Simulation summary

Q: What does MS0 give for Co substituting for Al in AlB2 (space group P6/mmm) (1 in 18) (remark: doubtful: it includes the strain energy of another functional's geometry)?
A: The substitution energy is 0.5 eV.

Task: estimate the rev-vdW-DF2 result for neutral V_Sn (site 2 of 2) in cadmium tin selenide (CdSnSe2) (space group P-1) (relative to the pure elements, supercell of 24 atoms) (remark: doubtful: it includes the strain energy of another functional's geometry).
Answer: formation energy 0.9 eV

Q: What does PET-MAD-S 1.6 (machine-learned potential) give for the (001) facet of marrite (AgPbAsS3) (10.8 Å thick film)?
A: The surface energy is 0.3 J/m2.

Q: What does PET-OMAD-S (machine-learned potential) give for neutral V_La in lanthanum iridium palladium silicide (La2Ir3PdSi4) (space group P-4m2) (relative to the pure elements, supercell of 30 atoms)?
A: The formation energy is 4.0 eV.

Q: What does optB88-vdW give for the (010) facet of strontium yttrium gold selenide (SrYAuSe3) (space group P2_1/m) (6.1 Å thick film)?
A: The theoretical band gap is 1.0 eV.

Task: estimate the HSE06 result for MgGaAlSeS2Te (space group P1).
Answer: mean distance from S to its 3 nearest neighbours 2.352 Å

Task: estimate the r²SCAN+SOC result for intermetallic VZn3Ga3 (space group R-3m).
Answer: volume 16 Å³/atom

Q: What does r²SCAN give for the (11-20) RbGeSbBr6 surface (space group P312) (7.2 Å thick film)?
A: The ionization potential is 6.3 eV.

Q: What does WC give for a (100)-oriented film of intermetallic SrPtAuSn2 (~9 Å thick, indexed on the ordered crystal's axes) (remark: doubtful)?
A: The density of states within about 0.2 eV of the Fermi level is 0.514 states/eV per atom.

Task: estimate the PBEsol result for Cl_S (site 1 of 2) in Zn4S2SeTe (space group Pm) (1-in-8 substitution, -2.4% biaxial epitaxial strain on (001), i.e. {10-10} referred to the hexagonal parent cell).
Answer: theoretical widest gap near the Fermi level 0.415 eV and theoretical gap between filled and empty levels 0.000 eV

Task: estimate the r²SCAN+rVV10 result for Sc_Pb in pyrite-type PbO2 (substituted fraction x = 1/8).
Answer: substitution energy -5.2 eV

Task: estimate the OFR2 result for intermetallic PtPd4Ni4 (space group I4/mmm).
Answer: theoretical band gap 0.0 eV

Task: estimate the HSEsol result for Sn5SiGe4 (space group Cm).
Answer: theoretical band gap 0.0 eV

Q: What does PBEsol+DMFT give for the (11-20) intermetallic CoPtNiAl surface (space group R3m) (4.0 Å thick film)?
A: The largest lasting moment of a d shell in the paramagnet is 1.264 μB, the largest instantaneous moment of a d shell is 1.725 μB and the mass enhancement of the quasiparticles is 3.337.

Q: What does r²SCAN give for tantalum niobium tungsten carbide (Ta2NbWC4) (space group R3m)?
A: The density of states within about 0.2 eV of the Fermi level is 0.333 states/eV per atom.

Task: estimate the r²SCAN result for a neutral Cd-on-Zn antisite (site 1 of 5) in MgCdZn5O7 (space group R3m) (42-atom cell).
Answer: theoretical widest gap near the Fermi level 0.798 eV and theoretical gap between filled and empty levels 0.798 eV

Task: estimate the r²SCAN result for scandium indium chromium oxide (Sc3InCr2O12) (space group Amm2).
Answer: electron effective mass 1.47 m_e

Q: What does r²SCAN+D3(BJ) give for a two-dimensional crystal of Mo3VSe7Te (space group Cm) (1L) (remark: doubtful)?
A: The work function is 5.6 eV.

Q: What does PBEsol give for neutral V_Ti (site 2 of 2) in hafnium titanium nitride (HfTi2N3) (space group P-1) (calculated in a cell of 24 atoms)?
A: The density of states within about 0.4 eV of the Fermi level is 0.351 states/eV per atom.

Task: estimate the r²SCAN result for intermetallic Ta2Mn3Au (space group P6_3/mmc).
Answer: density of states within about 0.4 eV of the Fermi level 0.838 states/eV per atom

Q: What does LDA give for neutral V_Ir (site 1 of 3) in Y2Ir4Ge3Si (space group P-4m2) (calculated in a cell of 30 atoms)?
A: The density of states within about 0.4 eV of the Fermi level is 0.513 states/eV per atom.

Task: estimate the HSE06 result for the (110) intermetallic WCr5 surface (space group C2/m) (11.0 Å thick film) (remark: doubtful: it includes the strain energy of another functional's geometry).
Answer: surface energy 3.9 J/m2

Q: What does MS-PBEl give for Ti3Ir2PdZnIn2 (space group Amm2)?
A: The density of states within about 0.4 eV of the Fermi level is 0.539 states/eV per atom.

Task: estimate the DD-PBE0 result for In_Zn (site 3 of 6) in Mg2Zn6S7Se (space group P3m1) (substituted fraction x = 1/18) (remark: doubtful).
Answer: net spin moment of the cell 0.500 μB and largest spin moment on one atom 0.150 μB

Q: What does PET-OMat-S (machine-learned potential) give for TiCu8 (space group I4/mmm)?
A: The formation energy is 0.0 eV/atom.

Task: estimate the PBEsol+DMFT result for intermetallic ScTaNi4Ga2 (space group Amm2).
Answer: largest lasting moment of a d shell in the paramagnet 0.051 μB, largest instantaneous moment of a d shell 1.030 μB and mass enhancement of the quasiparticles 1.138

Task: estimate the PET-OMat-S (machine-learned potential) result for Ga substituting for Zn in Ca2Rh3Zn (space group R-3m) (1 in 4).
Answer: substitution energy -0.7 eV

Task: estimate the vdW-DF-cx result for intermetallic Pd3AuSn (space group C2/c).
Answer: density of states within about 0.2 eV of the Fermi level 0.414 states/eV per atom

Q: What does HSE06 give for Cs2ThBrI5 (space group I4mm)?
A: The theoretical widest gap near the Fermi level is 4.041 eV and the theoretical gap between filled and empty levels is 4.041 eV.

Q: What does PBEsol give for the (010) SmSeO3Cl surface (space group Pnma) (7.1 Å thick film)?
A: The mean distance to the nearest neighbour is 1.978 Å, the distance between the film's outermost nuclei is 6.081 Å and the shortest distance between two atoms is 1.699 Å.

Task: estimate the optB86b-vdW result for a (110)-oriented film of beryllium tin antimonide (BeSnSb2) (thickness ≈ 11 Å, indices referred to the ordered cell, P substituted for the outermost Sb).
Answer: ionization potential 4.9 eV

Task: estimate the PBEsol result for KCN (space group Pmmn).
Answer: theoretical band gap 5.0 eV